First-principles data

| Compound | System | Functional | Remark | Segregation energy relative to a substitutional site in bulk Mo (negative = favorable segregation) [eV] |
|---|---|---|---|---|
| bcc Mo symmetric tilt Σ9 (114)/[1-10] GB with Ge solute | substitutional at a Mo site 2.1 Å from the GB plane, one solute per 0.84 nm² | r²SCAN | this method missed its lab check | -0.33 |